Computed values

Task: estimate the HSE06 hybrid DFT result for Ga on Zr's site next to Nb on Zr's site in monoclinic ZrO2 in P21/c (in its lowest form at each charge) (remark: the supercell may bias an open shell's anisotropy; its two charges lie on unlike sites or axes; not checked against measurements).
Answer: thermodynamic transition level ε(0/-1) relative to the valence band maximum at a hydrostatic volumetric strain of -1.5% 4.175 eV, thermodynamic transition level ε(0/-1) relative to the valence band maximum at a hydrostatic volumetric strain of +1.5% 4.101 eV, ε(0/-1) − E_VBM at -2% biaxial (001) strain 4.336 eV, ε(0/-1) − E_VBM at +2% biaxial (001) strain 4.000 eV, (0/-1) charge transition level above the VBM at -1% strain under uniaxial stress along [100] 4.178 eV and (0/-1) charge transition level above the VBM at +1% strain under uniaxial stress along [100] 4.079 eV

Q: What does HSE06 hybrid DFT give for Ti on the Ga site paired with Zn on the Ga site in beta-Ga2O3 (lowest formation energy configuration for each q) (remark: the supercell may bias an open shell's anisotropy; its two charges lie on unlike sites or axes; not checked against measurements)?
A: The thermodynamic transition level ε(+1/0) relative to the valence band maximum at a hydrostatic volumetric strain of -1.5% is 0.610 eV, the thermodynamic transition level ε(+1/0) relative to the valence band maximum at a hydrostatic volumetric strain of +1.5% is 0.625 eV, the ε(+1/0) − E_VBM at -2% biaxial (001) strain is 0.553 eV, the ε(+1/0) − E_VBM at +2% biaxial (001) strain is 0.614 eV, the (+1/0) charge transition level above the VBM at -1% strain under uniaxial stress along [100] is 0.581 eV and the (+1/0) charge transition level above the VBM at +1% strain under uniaxial stress along [100] is 0.654 eV.